DFT results

[r²SCAN with semicore states] amorphous InGaZnO4 cooled from the melt at 3 K/ps, Zn atom (bonded to 5 O at 1.93 to 2.25 Å), quenched structure 5, no defects (remark: such values missed their lab check; a learned potential made the glass): ⁶⁷Zn quadrupole coupling C_Q (eQV_zz/h) = -5.9 MHz